GGA-PBEsol gives the (0001) surface of D88 Mn5Ge3 a work function of 3.86 eV.